Calculated properties

- vanadium niobium molybdenum oxide VNbMo2O10 [No. 99], neutral C at an interstitial site (C_i), 28-atom cell, from the pure elements: LDA (remark: doubtful: it includes the strain energy of another functional's geometry) defect formation enthalpy ΔH_f 3.97 eV